Simulation summary

Within HSE06, Ca2O9SrZr3 [P4/mmm] is found to have a calculated band gap of 4.84 eV.
Within HSE06, Si3Sn [P3m1] (+1.6% biaxial strain in the (0001) plane, other dimensions held) is found to have a calculated band gap of 0.39 eV.
Zn2Sn2P3As [C2] was studied in HSE06@PBE, where its calculated band gap equals 1.38 eV.
Within r2SCAN, Al2As2GaP [Cm] (-1.5% biaxial strain in the (001) plane) is found to have a calculated band gap of 1.60 eV.